Computed values

compound	space group	system	functional	result
Ti$_{4}$C$_{3}$O	R$\bar{3}$m	neutral vacant Ti site (VTi) (next to 6 C), periodic cell with 32 atoms	AM05	electronic density of states near the Fermi level (within about 0.4 eV) 0.220 states/eV per atom
Sr$_{2}$Zn$_{3}$Ga$_{4}$Ge	P$\bar{4}$m2	neutral Ge-on-Ga antisite defect (GeGa) (site 3 of 3), vs. pure elements, 30 atoms/cell	r2SCAN	defect formation energy 0.17 eV